DFT results

m-HfO2, complex of a F atom occupying an O lattice site and an O monovacancy (F_O–V_O), O sites with 4 Hf ligands, mean bond length 2.20 Å, and 3 Hf ligands, mean bond length 2.08 Å, net spin moment 0 μB when the charge is +1 and 1 μB when it is 0 by r2SCAN meta-GGA (remark: the host also self-traps holes; such energies were too low in their lab check) → Eem^vert (h⁺ capture, initial q = 0) 3.36 eV
Si, complex of a Si vacancy and a F interstitial defect (V_Si–F_i), total magnetic moment 0 μB for q = +1 and 1 μB for q = 0 by HISS (remark: such values missed their lab check) → vertical emission energy for recombination of a conduction band electron with the defect in charge state +1 0.82 eV, vertical excitation energy from the defect level to the CBM, initial charge state 0 1.15 eV, Eem^vert (h⁺ capture, initial q = 0) 0.28 eV, vertical excitation energy from the VBM to the defect level, initial charge state +1 0.60 eV
4H-CSi, silicon divacancy (V_Si–V_Si), hh configuration (hexagonal Si site + hexagonal Si site), total magnetic moment 6 μB for q = -2 and 5 μB for q = -3, metastable configuration for q = -2 by r2SCAN meta-GGA (remark: the same atoms are lower as another defect; the spin is unsure; the pair isn't bound at some charges; such energies were too low in their lab check) → vertical emission energy for recombination of a conduction band electron with the defect in charge state -2 0.72 eV, vertical excitation energy from the defect level to the CBM, initial charge state -3 1.15 eV, Eem^vert (h⁺ capture, initial q = -3) 1.46 eV, vertical excitation energy from the VBM to the defect level, initial charge state -2 1.89 eV
GaN, complex of a Sn atom occupying a Ga lattice site and a Ga monovacancy (Sn_Ga–V_Ga), total magnetic moment 1 μB for q = -1 and 0 μB for q = -2 by HSE06 hybrid DFT (remark: such energies were too low in their lab check) → vertical emission energy for recombination of a conduction band electron with the defect in charge state -1 0.64 eV, vertical excitation energy from the defect level to the CBM, initial charge state -2 1.85 eV, Eem^vert (h⁺ capture, initial q = -2) 1.36 eV, vertical excitation energy from the VBM to the defect level, initial charge state -1 2.57 eV
β-N4Si3, Se atom occupying a N lattice site (Se_N), N site in a shell of 3 Si, mean radius 1.74 Å, charge states -2 and -3 with net moments of 1 μB and 0 μB respectively by r2SCAN meta-GGA (remark: it has rearranged away from the named sites; one charge is never the lowest (negative U); such energies were too low in their lab check) → vertical emission energy for recombination of a conduction band electron with the defect in charge state -2 0.11 eV, vertical excitation energy from the defect level to the CBM, initial charge state -3 2.46 eV, Eem^vert (h⁺ capture, initial q = -3) 2.52 eV, vertical excitation energy from the VBM to the defect level, initial charge state -2 4.88 eV
diamond-cubic Ge [Fd-3m], Ni on Ge's site, net spin 1 μB at charge -1 and 2 μB at charge -2 by HISS (remark: the spin is unsure; such values missed their lab check) → vertical emission energy for recombination of a conduction band electron with the defect in charge state -1 0.57 eV, vertical excitation energy from the defect level to the CBM, initial charge state -2 0.74 eV, Eem^vert (h⁺ capture, initial q = -2) 0.32 eV, vertical excitation energy from the VBM to the defect level, initial charge state -1 0.49 eV
α-quartz SiO2 [P3221], As on Si's site next to a vacancy of O, net spin 1 μB at charge 0 and 0 μB at charge -1 by HSE06 hybrid DFT (remark: such energies were too low in their lab check) → vertical emission energy for recombination of a conduction band electron with the defect in charge state 0 0.84 eV, vertical excitation energy from the defect level to the CBM, initial charge state -1 3.97 eV, Eem^vert (h⁺ capture, initial q = -1) 3.85 eV, vertical excitation energy from the VBM to the defect level, initial charge state 0 6.98 eV
baddeleyite (O2Zr), Te atom occupying an O lattice site (Te_O), at the O site with 4 Zr neighbors (average distance 2.21 Å), spin moment 1 μB in the +5 charge state and 0 μB in the +4 charge state, with the +5 charge state in a metastable structure by HISS (remark: it has rearranged away from the named sites; one charge is never the lowest (negative U); an unsure charge correction; the host also self-traps holes; such values missed their lab check) → Eem^vert (h⁺ capture, initial q = +4) 0.27 eV, vertical excitation energy from the VBM to the defect level, initial charge state +5 2.46 eV
InP, Au atom occupying an In lattice site (Au_In), total magnetic moment 2 μB for q = 0 and 1 μB for q = -1 by HSE06 hybrid DFT (remark: the spin is unsure; such energies were too low in their lab check) → vertical emission energy for recombination of a conduction band electron with the defect in charge state 0 0.74 eV, vertical excitation energy from the defect level to the CBM, initial charge state -1 1.02 eV, Eem^vert (h⁺ capture, initial q = -1) 0.33 eV, vertical excitation energy from the VBM to the defect level, initial charge state 0 0.61 eV
cubic diamond (C), substitutional Mo (Mo_C), total magnetic moment 0 μB for q = +2 and 1 μB for q = +1 by HISS (remark: such values missed their lab check) → vertical emission energy for recombination of a conduction band electron with the defect in charge state +2 5.10 eV, vertical excitation energy from the VBM to the defect level, initial charge state +2 0.92 eV
β-Ga2O3 [C2/m, #12], oxygen divacancy (V_O–V_O), first O site 3-coordinate by Ga, mean 1.91 Å, second O site 3-coordinate by Ga, mean 1.87 Å, spin-only moments 1 μB (charge +1) and 0 μB (charge 0), charge 0 in a higher-lying local minimum by HISS (remark: one charge is never the lowest (negative U); the host also self-traps holes; such values missed their lab check) → Eem^vert (h⁺ capture, initial q = 0) 2.27 eV, vertical excitation energy from the VBM to the defect level, initial charge state +1 5.31 eV